Simulation summary

Rb4CdCl6 (space group R-3c) was studied in DFT (r2SCAN), where its total magnetic moment per atom equals 0.00 μ_B/atom.
Within HSEsol, ZnBeO2 (space group Pna21) is found to have a total magnetic moment per atom of 0.00 μ_B/atom.
Within hybrid DFT (HSE06), NaBe4P3 (space group R-3m) is found to have a total magnetic moment per atom of 0.00 μ_B/atom.
Within DFT (r2SCAN), CsMgScS3 (space group Cmcm) is found to have a total magnetic moment per atom of 0.00 μ_B/atom.
Mo2Si4O7(PO4)4 (space group P-1) was studied in r²SCAN+U, where its total magnetic moment per atom equals 0.00 μ_B/atom.
Within DFT (r2SCAN), Ni2AlSi3 (space group P-4m2) is found to have a total magnetic moment per atom of 0.00 μ_B/atom.
witherite (BaCO3) (space group Pnma) was studied in hybrid DFT (HSE06), where its total magnetic moment per atom equals 0.00 μ_B/atom.
Zr2Co2Pb (space group Cmmm) was studied in DFT (r2SCAN), where its total magnetic moment per atom equals 0.00 μ_B/atom.
olivine-type Mg2SiSe4 was studied in hybrid DFT (HSE06), where its total magnetic moment per atom equals 0.00 μ_B/atom.
Sc4Rh7As6 (space group Im-3m) was studied in DFT (r2SCAN), where its total magnetic moment per atom equals 0.00 μ_B/atom.
Nb6Si5 (space group Ibam) was studied in DFT (r2SCAN), where its total magnetic moment per atom equals 0.00 μ_B/atom.
Within DFT (r2SCAN), Ti2NbSn (space group Cmcm) is found to have a total magnetic moment per atom of 0.00 μ_B/atom.
Within r²SCAN+U, scheelite-type LiGdMo2O8 (space group I-4) (remark: the magnetic order is undecided) is found to have a total magnetic moment per atom of 0.58 μ_B/atom.
Co2N (space group Pnnm) was studied in DFT (r2SCAN), where its total magnetic moment per atom equals 0.00 μ_B/atom.
Within r²SCAN+rVV10, CsZnP (space group P63/mmc) is found to have a total magnetic moment per atom of 0.00 μ_B/atom.
Within DFT (r2SCAN), Ca3IrSi3 (space group Imm2) is found to have a total magnetic moment per atom of 0.00 μ_B/atom.